We ran r2SCAN+U on SrCrAs₂O₈ (space group C2/m) and found that its volume is 13 Å³/atom. When Cu₂GeO₃ (space group Cc) is calculated with r²SCAN, the volume is 12 Å³/atom.